hydroxylated m-ZrO2(-111) slab with 4.5 bridge-bonded OH per nm² of surface / HSE06 ΔSCF on r²SCAN+rVV10 geometries (remark: its lab check passed, but had no case like this) / core-level O 1s binding energy (interior line, about 5 Å deep, from the vacuum level, calibrated to one measured line) 534.63 eV
non-crystalline In–Ga–Zn oxide with [In]:[Ga]:[Zn] = 5:1:6, O atom (of a hydroxyl; neighbours Ga at 2.05 Å (which has 5 O), Zn at 2.12 Å (5 O), In at 2.22 Å (5 O); H at 0.984 Å; 0.98 Å from the defect) at interstitial H (charge +1; as a hydroxyl; nearest metals Zn at 2.6 Å, Ga at 2.7 Å, Zn at 2.8 Å, Zn at 2.8 Å and In at 2.9 Å), 1 eV broadening, energy scale calibrated to ZnO's measured peak / r²SCAN with a full core hole (remark: such values missed their lab check; a learned potential made the glass) / onset of the O K-edge absorption (where the cross-section reaches 0.25 Mb) 533.66 eV / centroid of the O K-edge absorption (over 528 to 548 eV) 539.46 eV / peak energy of the O K-edge absorption (1st of 3 peaks) 536.5 eV / peak energy of the O K-edge absorption (2nd of 3 peaks) 538.3 eV / peak energy of the O K-edge absorption (3rd of 3 peaks) 544.2 eV
P4mm PbTiO3(001) ferroelectric capacitor with RuO2-terminated SrRuO3(001) top and bottom electrodes in short circuit, 17 cation planes thick, ending in PbO, at -1% biaxial strain, cubic perovskite SrRuO3 strained to fit the film, abrupt single-domain model / r²SCAN+rVV10 (remark: not checked against measurements; carriers spilled into the film in r2SCAN+rVV10, so barriers and fields reflect a pinned band edge, not the interface) / out-of-plane zero-field polarization of the structure in the film's middle 80.3 μC/cm²
amorphous SiO2 surface with an OH density of 4.1 nm⁻², reaction O-[C3H9Si]* + Hf(NEtMe)4 → O-Hf(NEtMe)3* + [C3H9Si]NEtMe (Hf(NEtMe)4 = tetrakis(ethylmethylamido)hafnium) at a full inhibitor layer of (dimethylamino)trimethylsilane (bound by SiMe3(NMe2) + H* → SiC3H9* + C2H7N; 2.8 per nm²), 1.45 nm² cell / ωB97M-V//r²SCAN+rVV10 (remark: not checked against measurements; a higher saddle may lie on the way; from a constrained structure, not a true saddle; one patch of a glass that a learned potential made; the slab has a lower form) / transition-state energy (relative to the separated reactants) 1.60 eV / activation barrier (from the adsorbed state) 2.49 eV
an isolated pair of neutral He and Rb atoms, lowest electronic state found, positive if the Rb end is positive / scalar-relativistic r²SCAN / dipole moment (0.7 Å apart) 1.62 D / dipole moment (0.8 Å apart) 1.98 D / dipole moment (0.9 Å apart) 2.15 D / dipole moment (1 Å apart) 2.33 D / dipole moment (1.1 Å apart) 2.26 D / dipole moment (1.2 Å apart) 1.88 D
Be-doped rock-salt MgO (2 Be replacing Mg in 16 formula units), lowest arrangement found, stress-free / HSE06 on r²SCAN+rVV10 geometries (remark: not checked against measurements) / energy relative to 0.875 rock-salt MgO + 0.125 wurtzite BeO 181.1 meV per formula unit
Ti substituting for Si at the metastable form of the coincidence interface of C54 TiSi2(001) with N-terminated TiN(111), one antisite atom per 1.38 nm², matched at 7:19 surface cells, rotated by 4.2°, TiN strained by -3.1% and -3.6%, with a the shortest axis and c the longest / r²SCAN (remark: this method missed its lab check; an idealized interface, with no sites tried inside the TiN; the clean interface may be only metastable; the fracture surfaces are metastable; the host has moments that may be an artifact; the conductor would break within itself first) / Rice-Wang change in the work of separation per antisite atom (negative if embrittling) (antisite atom on the TiN fracture surface) -1.98 eV / change in the work of separation per area (antisite atom on the TiN fracture surface) -0.23 J/m²
dissociation of adsorbed HCN into CH* and N* on Al-terminated RuAl(100) / harmonic transition-state theory on r²SCAN+rVV10//rev-vdW-DF2 (remark: the same calculation in rev-vdW-DF2 missed its lab check on barriers) / log10 of the forward rate constant in s⁻¹ (200 °C) -4.6 / log10 of the forward rate constant in s⁻¹ (300 °C) -1.4 / log10 of the forward rate constant in s⁻¹ (400 °C) 0.8 / log10 of the backward rate constant in s⁻¹ (300 °C, per site at unit coverages) 1.7 / log10 of the reaction probability per collision from the gas (300 °C) -4.7
gallium zinc oxide (amorphous, 5 Ga per 1 Zn), Ga atom (with a share of the trapped electrons; neighbours O at 1.94, 1.96, 1.96 and 1.98 Å; nearest metal Ga at 2.58 Å; 1.76 Å from the defect) at an O vacancy (charge 0; the missing O was bonded to 2 Ga and 1 Zn; nearest metals Ga at 1.6 Å, Ga at 1.8 Å, Zn at 2.5 Å, Ga at 3.0 Å and Ga at 3.3 Å) / r²SCAN (remark: not checked against measurements; a learned potential made the glass; with the core hole its sign may differ) / initial-state Ga 1s binding-energy shift (relative to its element's mean in the defect-free film) 0.16 eV / initial-state Ga 1s binding-energy shift (relative to the same atom without the defect) 0.15 eV
isolated neutral H–K diatomic system, lowest electronic state found, relative to the separate atoms / scalar-relativistic LDA (remark: not checked against measurements) / interaction energy (0.25 Å apart) 334.3 eV / interaction energy (0.3 Å apart) 237.8 eV / interaction energy (0.35 Å apart) 173.1 eV / interaction energy (0.4 Å apart) 127.6 eV / interaction energy (0.45 Å apart) 95.03 eV / interaction energy (0.5 Å apart) 71.52 eV
Al in Fm-3m, under a constant hydrostatic tension of 2 GPa, in tension along [100], other stresses relaxed, stress and strain counted from the hydrostatic state / r²SCAN / lowest phonon frequency (over a small supercell's wavevectors without the translations, negative if imaginary, at 15% tensile strain) 1.61 THz / lowest phonon frequency (over a small supercell's wavevectors without the translations, negative if imaginary, at 17.5% tensile strain) 0.51 THz
process e⁻ + MoCl2(OH) → MoCl2⁻ + OH (DEA, gas phase) / CCSD(T)//ωB97X-D3(BJ) (remark: not checked against measurements) / thermochemical threshold energy at 0 K 1.85 eV
gaseous TeHF, name: fluorohydridotellurium / ωB97M-V//ωB97X-D3(BJ) / Te 5p share of the extra electron's orbital in the relaxed anion 75 % / F 2p share of the extra electron's orbital in the relaxed anion 17 % / share of the extra electron's orbital in the relaxed anion that lies outside the free atoms' occupied shells 5 % / root-mean-square radius of the extra electron's orbital in the relaxed anion 1.9 Å
threefold-coordinated Si with back bonds to one Ge, one O and one Si near the interface of HfO2/SiO2 on Si-strained Si0.75Ge0.25(001), 0.6 Å into the Si0.75Ge0.25 from interface 1, the upper (001) face of Si0.75Ge0.25 against SiO2, total charge 0, reaction: Si-H + HF → Si-F + H2 / HISS (remark: one path at one site in one model; not checked against measurements) / energy of the initial state relative to the neutral passivated site alone and HF in the gas 0.64 eV / energy of the final state relative to the neutral passivated site alone and HF in the gas -0.95 eV / reaction energy from separated reactants to separated products -1.07 eV
GaInO4Zn in R3m, Mg at an interstitial site, ordered model, charge +2, no free-carrier scattering, 1e20 defects/cm³, averaged over directions / r²SCAN + T-matrix and Boltzmann transport (remark: this method missed its lab check on dopants that give free carriers; the defect's scattering is probably a little low; the real, disordered material conducts heat much less well) / lattice thermal conductivity at 200 K 31.3 W/(m K) / lattice thermal conductivity at 400 K 14.3 W/(m K) / lattice thermal conductivity at 600 K 9.48 W/(m K)
w-Zn0.67Mg0.33O with 4.17% Hf and 4.17% compensating vacancies on the cation sublattice, stress-free, one quasi-random Zn28Mg16Hf2O48 cell, single domain / r²SCAN+rVV10 (remark: not checked against measurements) / elastic constant C11 186 GPa / elastic constant C12 116 GPa / elastic constant C13 99 GPa / elastic constant C33 114 GPa / elastic constant C44 45 GPa
non-crystalline In–Ga–Zn oxide with [In]:[Ga]:[Zn] = 5:1:3, O atom (bonded to 1 In and 2 Zn; 3.34 Å from the defect) at an O vacancy holding one H (charge -1; as H on metal; the missing O was bonded to 1 Ga and 2 Zn; nearest metals In at 1.6 Å, In at 1.8 Å, Zn at 1.9 Å, Zn at 3.5 Å and In at 3.6 Å) / r²SCAN (remark: such values missed their lab check; a learned potential made the glass; it may ionize in a larger cell; metals trap two of the electrons, and in HSE06 such forms are almost never as stable as charge +1) / quadrupole coupling C_Q of ¹⁷O 2.68 MHz / field-gradient asymmetry η 0.59
(100) HfF4 with one additional HfF4 unit, reaction Hf(NH3)* + 4 F* → HfF4(NH3)(g) at the added Hf atom (originally bonded to 6 F), 1.52 nm² cell / HSE06-D3(BJ)//r²SCAN+rVV10 (remark: not checked against measurements) / desorption energy of the etch product 2.24 eV
AlF3 adsorbed on the W(110) surface / r²SCAN+rVV10//rev-vdW-DF2 (remark: the same calculation in rev-vdW-DF2 missed its lab check on binding energies) / harmonic free energy of adsorption at 10 Pa (200 °C) -1.11 eV / harmonic free energy of adsorption at 10 Pa (300 °C) -0.86 eV / harmonic free energy of adsorption at 10 Pa (400 °C) -0.61 eV
wurtzite AlN with Sc on 41.7% of the cation sites, (0001) film at -2% biaxial strain, one quasi-random Al28Sc20N48 cell / r²SCAN+rVV10 / volume per cation site 23.31 Å³ / c/a ratio 1.580 / mean internal parameter u 0.3875 / mean in-plane stress (positive if tensile) -5.2 GPa
bare ruthenium(0001), reaction [C5H5N]* + Ru(PhEt)(Et-chd) → [C5H5N]Ru(PhEt)* + Et-chd (Ru(PhEt)(Et-chd) = (1-ethyl-1,4-cyclohexadiene)(ethylbenzene)ruthenium) at a full inhibitor layer of pyridine (bound by pyridine → pyridine*; 2.5 per nm²), less one molecule per cell,, 1.57 nm² cell, gas at 10 Pa / transition-state theory on optB88-vdW//r²SCAN+rVV10 (remark: not checked against measurements; from a constrained structure, not a true saddle; its electronic state is in doubt; with estimated vibrations) / log10 of the rate constant of the reaction from the adsorbed state in s⁻¹ (250 °C) -4.8
wurtzite-phase Al0.67Sc0.33N(0001) layer between two platinum (111) contacts held at the same potential, 8 cation planes thick, ordered alloy with zigzag chains of the rarer cation, fcc Pt strained to fit the film, abrupt single-domain model, with 1/3 N removed and 1/3 O added for each outermost cation at its top interface, polarized toward the top interface, at the interface that the polarization points toward / r²SCAN+rVV10 (remark: not checked against measurements) / greatest height of the film's O beyond its outermost cations -0.68 Å
the reaction SiI2CH3* → CH3* + SiI2* on Cu(111) / rev-vdW-DF2 (remark: this method missed its lab check; the barrier may be too low, as DFT didn't follow the whole path) / activation barrier from the adsorbed reactant 1.39 eV
gas-phase reaction SbPh3 → SbPh2 + Ph / ωB97M(2)//PBE0-D3(BJ) (remark: not checked against measurements) / bond dissociation enthalpy at 298 K 300.1 kJ/mol